Simulation summary

formula & symmetry & system & method & remark & result \\
\hline
amorphous Ga$_2$O$_3$ (a-Ga$_2$O$_3$) & - & Ga atom (bonded to 5 O; 3.87 Å from the defect) at an O vacancy (charge 0; the missing O was bonded to 3 Ga; nearest metals Ga at 1.7 Å, Ga at 1.9 Å, Ga at 3.1 Å, Ga at 3.2 Å and Ga at 3.7 Å) & r2SCAN & such values missed their lab check; a learned potential made the glass; includes a lasting rearrangement of the glass & C_Q(⁷¹Ga) -20.4 MHz; quadrupolar asymmetry 0.53 \\
4H-SiC & P63mc & B on Si's site next to B on Si's site, 4H polytype, charge 0, on the Si site with 4 C at 1.89 to 1.90 Å, atom: B with 3 C at 1.63 to 1.64 Å, part of the defect & HSE06 ΔSCF on r²SCAN geometries & such values missed their lab check, which had only other elements & B 1s XPS chemical shift vs. B on the Si site (q = -1) 1.01 eV \\
a-InGaZnO$_4$ (low density, 4.75 g/cc) & - & Zn atom (bonded to 4 O; 3.51 Å from the defect) at interstitial H (charge -1; as H on metal; nearest metals Ga at 1.6 Å, In at 2.3 Å, Zn at 2.7 Å, Ga at 3.0 Å and Ga at 3.0 Å) & LAK on r²SCAN geometries & such values missed their lab check; a learned potential made the glass; usually not the lowest form at this charge; includes a lasting rearrangement of the glass & ⁶⁷Zn quadrupolar coupling constant C_Q 21.7 MHz \\
low quartz (silica) & - & iridium-for-silicon substitution, spin-1 center in the -3 charge state, symmetry close to C1 & HSE06 & the ground state is unsure & combined contribution of all iridium atoms to the net spin magnetisation 1.49 electrons; combined contribution of all oxygen atoms to the net spin magnetisation 0.50 electrons; combined contribution of all silicon atoms to the net spin magnetisation 0.01 electrons \\
amorphous indium gallium zinc oxide with an atomic ratio of In:Ga:Zn = 3:1:1 & - & O atom (neighbours In at 2.05 Å (which has 6 O), In at 2.07 Å (5 O), In at 2.09 Å (6 O)), no defects, quench #2, broadening = 1 eV, energy calibrated to expt. ZnO peak & LAK with a full core hole on r²SCAN geometries & not checked against measurements; a learned potential made the glass & σ$_{peak}$ (O K-edge absorption, 1st of 4 peaks) 0.96 Mb; X-ray absorption cross-section σ at the 2nd of 4 O K-edge peaks 0.65 Mb; absolute height of the 3rd of 4 oxygen K-edge absorption peaks 0.83 Mb; O K-edge XAS peak cross-section (peak 4 of 4) 0.43 Mb \\
Ir(111), with a quarter layer of O in fcc hollows (2×2) & - & C atom (bonded to 3 H and C; one of 2 alike) of intact adsorbed acetylacetone (enol), coverage 0.98 per nm² & PBEsol ΔSCF on r²SCAN+rVV10 geometries & its lab check passed, but had no case like this; a bond of the surface opens & binding energy E$_b$ of the carbon 1s level with respect to the Fermi energy after calibration to one experimental line 284.21 eV \\
polar o-phase (Pca21) HfO$_2$ (111) film with 5 layers of metal ions and vacuum on both sides & - & c as the polar axis, uptake of 1 HCl per surface in a 45 Å² cell & r²SCAN+rVV10 & the same calculation in HSE06 missed its lab check; sensitive to the arrangement of H; the k-mesh can miss a band edge & ionisation energy from the bulk band edge (polarisation's positive face) 6.87 eV; ionization energy (IE) from the bulk VBM at the face with negative polarization charge 9.22 eV \\
antiparallel bilayer of GaSe-type AlS on H-MoTe2 in AbA BaaB stacking & - & site letters run upward, cations lowercase and anions uppercase, layers constrained to equal in-plane lattice constants & rev-vdW-DF2 with spin-orbit coupling & not checked against measurements & valence-band maximum (VBM) at K vs. vacuum above the slab -4.964 eV; wavefunction weight on layer 1 from the bottom at the valence band edge E$_v$ 100 %; wavefunction weight on layer 2 from the bottom at the valence band edge E$_v$ 0.00 %; E$_C$(M) − E$_{vac}$,top -4.320 eV; contribution of layer 1 from the bottom to the conduction band minimum 4 %; contribution of layer 2 from the bottom to the conduction band minimum 96 % \\
gas-phase reaction SiCl3CH2CHCH2 → CH2CHCH2 + SiCl3 & - & - & r²SCAN+rVV10//PBE0-D3(BJ) & not checked against measurements & heat of reaction, ΔH, at 298 K 283.5 kJ mol⁻¹ \\
fully strained In$_{0.5}$Al$_{0.5}$As epilayer on In$_{0.5}$Ga$_{0.5}$As(001) & - & As atom (bonded to 2 Al at 2.48 Å and 2 In at 2.62 Å; 2.2 Å into the In0.5Al0.5As from the interface) in a stack & HSE06 & one small model of the interface; the alloy is an ordered stand-in & net charge on As from ground-state IAO population analysis -0.30 e \\
reaction RhCl(CO)$_2$⁺(g) → Rh(CO)$_2$⁺(g) + Cl(g) & - & - & ωB97M-V//ωB97X-D3(BJ) & not checked against measurements; a ground state's spin is unsure & dissociation energy (T = 0 K) 2.17 eV \\
the gas-phase abstraction WH2Cp2 + H → WHCp2 + H2 & - & - & r²SCAN-D4//ωB97X-D3(BJ) & the same calculation in ωB97M-V missed its lab check on transition metals' reaction enthalpies; strong spin-orbit coupling is left out & reaction enthalpy ΔH$_r$ (298 K) -127.8 kJ mol⁻¹ \\
germanium (Ge) & #227 & 90° Shockley partial dislocation, Burgers vector 1/6⟨112⟩, line along ⟨110⟩, glide plane (111), core structure: glide set, with the single-period reconstruction, dipole array with cores 20 Å apart & dielectric-dependent r²SCAN hybrid on r²SCAN geometries & the same calculation in HSE06 missed its lab check & topmost filled level measured from the top of the bulk valence band, at a bulk gap of 0.59 eV 0.03 eV; lowest empty electronic level referenced to the bulk E$_v$ (E$_g$,bulk = 0.59 eV) 0.46 eV \\
a single Cu adatom at an A step (with a square microfacet) of Ni(111) & - & - & RPBE & - & d(Ni)_min at the bottom of the step 2.45 Å; AIM atomic charge at the step's foot 0.04 e; absolute value of the Hirshfeld magnetic moment at the step's foot 0.01 μ_B \\
Al solute atom at a CSL interface of Mo(110) and Ru(0001) & - & interfacial solute density of one atom per 1.05 nm², 15:16 surface cells in coincidence at 24.7°, ruthenium layer strained by 3% and 0.9% & r2SCAN & not checked against measurements; an idealized interface, with no sites tried inside the Ru & impurity segregation energy at the cleaved Ru surface with respect to a substitutional site in the Mo bulk (negative values favour segregation) -0.10 eV \\
boron arsenide (BAs) & #216 & pure-edge Lomer dislocation with b = a/2⟨110⟩, Burgers vector 1/2⟨110⟩, line along ⟨110⟩, glide plane (001), core structure: 5/7 ring, dipole array with cores 16 Å apart & HSE06 on r²SCAN geometries & this method missed its lab check; the crystal between the cell's cores is strongly sheared & energy of the highest occupied state above the bulk valence band maximum, taken over both cores, for a bulk band gap of 1.84 eV 0.27 eV; lowest unoccupied level relative to the bulk VBM (over both cores, bulk band gap 1.84 eV) 1.30 eV \\
Mo atom dissolved interstitially in amorphous Al$_2$O$_3$ & - & q = +3 e, Fermi level in mid-gap, arithmetic mean over the global-minimum sites of the cells & PBEsol on r²SCAN geometries & not checked against measurements; a learned potential made the glass; the glass settled further in some cells; this method may prefer other sites & E$_{sol}$ vs. bulk Mo 2.60 eV; solution energy relative to a free Mo atom -4.52 eV \\
the gas-phase reaction NbCl4(SH) → NbCl4 + SH & - & - & CCSD(T)//PBE0-D3(BJ) & not checked against measurements & bond-breaking enthalpy at 298 K 213.1 kJ mol⁻¹ \\
monoclinic zirconium dioxide & #14 & boron-for-zirconium substitution, 1E20 defects/cm3 of charge -1, B shifted off its lattice site (interstitial-like, adjacent vacancy), no phonon scattering by carriers, direction-averaged & HSE06 (partly with r²SCAN force constants) + T-matrix and Boltzmann transport & the same calculation in r2SCAN missed its lab check on dopants that give free carriers; the defect's scattering is probably a little low; the host's anharmonic force constants fit less well than usual & lattice thermal conductivity (T = 300 K, boundary mean free path Λ$_b$ = 20 nm) 4.31 W/m-K; lattice thermal conductivity (T = 300 K, boundary mean free path Λ$_b$ = 100 nm) 6.08 W/m-K; lattice thermal conductivity (T = 300 K, boundary mean free path Λ$_b$ = 1000 nm) 8.01 W/m-K \\
aqueous cleavage of the Ge-O bond of GeH3-OH by H2O2 (keeping its O-O bond) & - & 3 extra explicit H2O, [etchant] = 1 M, associative alternative to the lowest pathway found & ωB97M-V/C-PCM//B3LYP-D4 & this method missed its lab check; rough, as a constrained structure stands in for a saddle & Gibbs energy of activation at 25 °C taken as the largest increase from the reactants or any preceding minimum 94.6 kJ mol⁻¹ \\
O vacancy with one H inside, in amorphous InGaO (cation ratio In:Ga = 1:5) & - & charge -1, H coordinated by 2 Ga (1.61 Å, 2.03 Å), nearest-neighbour O of H at 2.56 Å & r2SCAN & a learned potential made the glass; this method's wavenumbers just missed their lab check & largest harmonic wavenumber of the hydrogen vibrations 1754 cm⁻¹; Bader charge of the hydrogen atom -0.47 e \\
Ru (0001), bare & - & reaction RuO4 → RuO3* + O* at a full inhibitor layer of acetylacetone (enol) (bound by Hacac → C5H7O2* + ½ H2; 2.5 per nm²), less one molecule per cell,, 1.57 nm² supercell, gas pressure 10 Pa & transition-state theory on optB88-vdW//r²SCAN+rVV10 & not checked against measurements; other bonds change too; with estimated vibrations & log10(net TOF / s⁻¹) at 150 °C, without competing reactions 4.3; log10(net TOF / s⁻¹) at 250 °C, without competing reactions 4.3; log10(net TOF / s⁻¹) at 350 °C, without competing reactions 4.2 \\
H$_2$* + Br* → HBr* + H* on an Al-terminated Al$_3$Ta(110) slab & - & - & RPBE//rev-vdW-DF2 & not checked against measurements & energy change of the surface reaction, each species adsorbed on its own 1.55 eV \\
diamond (carbon) & - & substitutional selenium dopant, with 1 × 10²⁰ cm⁻³ of charge-neutral defects & HSE06 (partly with r²SCAN force constants) + T-matrix and Boltzmann transport & the same calculation in r2SCAN missed its lab check; from a small supercell, whose images affect the defect strongly; rough, as an atom is too loosely held to be harmonic; rough, as it relaxed to another structure than r2SCAN's; that move may be an artifact of one k-point; rough, as its distortion may be an artifact of one k-point & lattice thermal conductivity (T = 300 K, boundary mean free path Λ$_b$ = 20 nm) 57.5 W/m-K; lattice thermal conductivity (T = 300 K, boundary mean free path Λ$_b$ = 100 nm) 132 W/m-K; lattice thermal conductivity (T = 300 K, boundary mean free path Λ$_b$ = 1000 nm) 202 W/m-K \\